Q: What does PET-OMat-S (machine-learned potential) give for FePd7 [I4/mmm]?
A: The average volume per atom is 15.0 Å^3/atom.

Task: estimate the TM result for RhPt3Cu2Al3 [Pmm2].
Answer: mean density of states in a window of roughly ±0.2 eV centred on E_F 0.436 states/eV per atom